Computed values

RbI2 (I4/mmm, no. 139)
functional: optB88-vdW
mean atomic volume: 48 Å³/atom

bixbyite In2O3 (Ia-3, no. 206), biaxial ε_∥ = -1.5%, (111) plane
functional: r2SCAN
energy difference ΔE with respect to the unstrained lattice: 4.933 meV per atom
mean biaxial stress (tension positive): -4.070 GPa

RbNiBiF6 (P3)
functional: r2SCAN
total magnetic moment per atom: 0.2 μB/atom

AuRhCu2 (P4/mmm, no. 123)
functional: OFR2
density of electronic states g(E) within roughly 0.2 eV on either side of the Fermi level: 0.751 states/eV per atom
average band velocity magnitude at E_F: 3.439 10⁵ m/s